Calculated properties

With SevenNet-l3i5 (machine-learned potential), we obtain for an In atom occupying a Hg lattice site (In_{Hg}) (next to 1 S and 3 Te) in ordered HgS0.5Te0.5 [R3m] (sublattice concentration 1/14) a substitution energy E_sub of -0.7 eV.
Calculations on an In atom occupying a Si lattice site (In_{Si}) (site 2 of 2) in Y2Si2O7 [P2_1/m] (sublattice concentration 1/8) with DFT-PBEsol yield a substitution energy E_sub of 7.7 eV.